Calculated properties

| crystal | symmetry | method | remark | result |
|---|---|---|---|---|
| Ga4PAs2Sb | Pmm2 | r²SCAN | - | aggregate shear-wave velocity VS 2.967 km s⁻¹; Debye temperature from elastic constants 341.7 K |
| Hf4Ti4BiAsSb2 | Amm2 | GGA-PBEsol | - | aggregate shear-wave velocity VS 2.075 km s⁻¹; Debye temperature from elastic constants 259.1 K |
| Be2Hg2Se3S | Pm | optPBE-vdW | - | aggregate shear-wave velocity VS 1.978 km s⁻¹; Debye temperature from elastic constants 232.9 K |
| Hf3ZrPd8 | Immm | PET-MAD-S 1.6 (machine-learned potential) | - | aggregate shear-wave velocity VS 1.996 km s⁻¹; Debye temperature from elastic constants 260.9 K |
| ZnCd3Sb4P4 | P1 | GGA-PBEsol | - | aggregate shear-wave velocity VS 1.936 km s⁻¹; Debye temperature from elastic constants 220.5 K |
| Na3Ag2AuF6 | C2/m | AM05 | - | aggregate shear-wave velocity VS 1.334 km s⁻¹; Debye temperature from elastic constants 179.8 K |
| CsAg2Bi | Pmmn | HSE | - | aggregate shear-wave velocity VS 1.123 km s⁻¹; Debye temperature from elastic constants 114.1 K |
| ordered Zr2Se0.25S0.75 | Imm2 | PET-MAD-S 1.6 (machine-learned potential) | - | aggregate shear-wave velocity VS 2.839 km s⁻¹; Debye temperature from elastic constants 343.3 K |
| OsTeSe | Pmn21 | GGA-PBEsol | - | aggregate shear-wave velocity VS 2.846 km s⁻¹; Debye temperature from elastic constants 343.9 K |
| MgHg2ZnTeS3 | Cm | GGA-PBEsol | - | aggregate shear-wave velocity VS 1.730 km s⁻¹; Debye temperature from elastic constants 198.1 K |
| Cs2Li4LaAcAs4 | C2/m | r²SCAN | - | aggregate shear-wave velocity VS 2.158 km s⁻¹; Debye temperature from elastic constants 233.4 K |
| FeRu3Cu2Al6 | I4mm | PET-OMat-S (machine-learned potential) | - | aggregate shear-wave velocity VS 3.628 km s⁻¹; Debye temperature from elastic constants 507.9 K |
| In2SnS5 | P1 | GGA-PBEsol | - | aggregate shear-wave velocity VS 1.665 km s⁻¹; Debye temperature from elastic constants 179.1 K |
| Zn2Sn2S3Se | Cm | GGA-PBEsol | - | aggregate shear-wave velocity VS 1.440 km s⁻¹; Debye temperature from elastic constants 164.9 K |
| Y4BiAsO4 | Cmmm | GGA-PBEsol | - | aggregate shear-wave velocity VS 2.418 km s⁻¹; Debye temperature from elastic constants 303.0 K |
| InTaF6 | R-3m | GGA-PBEsol | doubtful: two programs disagree under PBEsol | aggregate shear-wave velocity VS 0.995 km s⁻¹; Debye temperature from elastic constants 129.7 K |
| La2YScO6 | P-6m2 | vdW-DF3-opt2 | - | aggregate shear-wave velocity VS 2.864 km s⁻¹; Debye temperature from elastic constants 355.8 K |
| V2CrMoPt8 | Fmmm | MACE-MPA-0 (machine-learned potential) | not the ground state | aggregate shear-wave velocity VS 2.583 km s⁻¹; Debye temperature from elastic constants 349.5 K |
| BaSr3Cu4Sb4 | C2/m | SevenNet-l3i5 (machine-learned potential) | - | aggregate shear-wave velocity VS 1.902 km s⁻¹; Debye temperature from elastic constants 210.3 K |
| Ba3CaBiTe2Br | Immm | GGA-PBEsol | - | aggregate shear-wave velocity VS 1.774 km s⁻¹; Debye temperature from elastic constants 173.1 K |
| CaAuMnSi2 | I-4m2 | HSE | - | aggregate shear-wave velocity VS 2.856 km s⁻¹; Debye temperature from elastic constants 356.0 K |
| TiAuZnGa | Pmmm | GGA-PBEsol | - | aggregate shear-wave velocity VS 2.357 km s⁻¹; Debye temperature from elastic constants 316.1 K |
| CoMn3Ni4 | P4/mmm | GGA-PBEsol | not the ground state | aggregate shear-wave velocity VS 3.641 km s⁻¹; Debye temperature from elastic constants 550.9 K |
| CaAlGa3O7 | P1 | SevenNet-0 (machine-learned potential) | - | aggregate shear-wave velocity VS 3.053 km s⁻¹; Debye temperature from elastic constants 426.4 K |
| B11 TiAu | P4/nmm | GGA-PBEsol | - | aggregate shear-wave velocity VS 2.406 km s⁻¹; Debye temperature from elastic constants 315.2 K |
| Ru3IrGa4 | Im-3m | PET-OMAD-S (machine-learned potential) | - | aggregate shear-wave velocity VS 2.742 km s⁻¹; Debye temperature from elastic constants 384.5 K |
| CdHgZnSe3 | Cm | PET-OMAD-S (machine-learned potential) | - | aggregate shear-wave velocity VS 1.654 km s⁻¹; Debye temperature from elastic constants 186.1 K |
| In5Ga2P7 | R3m | GGA-PBEsol | - | aggregate shear-wave velocity VS 2.781 km s⁻¹; Debye temperature from elastic constants 320.5 K |
| Hg2MoWO8 | C2 | GGA-PBEsol | - | aggregate shear-wave velocity VS 1.996 km s⁻¹; Debye temperature from elastic constants 278.4 K; reciprocal of the direction-averaged inverse hole effective mass 1.540 m₀ |
| RbCsAg2Au2P2 | C2 | PET-OMat-S (machine-learned potential) | - | aggregate shear-wave velocity VS 0.897 km s⁻¹; Debye temperature from elastic constants 94.04 K |
| Co3Ir3Ni2Si4 | I-42m | HSEsol | - | aggregate shear-wave velocity VS 2.664 km s⁻¹; Debye temperature from elastic constants 382.3 K |
| Na2In3Cl5 | C2/m | GGA-PBEsol | - | aggregate shear-wave velocity VS 1.349 km s⁻¹; Debye temperature from elastic constants 150.9 K |